Ni$_3$Sb$_4$O$_6$F$_6$ (I$\bar{4}$3m, No. 217) by PBE -> maximum local moment m$_{max}$ 1.54 μB, net magnetization 0.00 T, E(lowest non-FM order) − E(FM) -147 meV per magnetic atom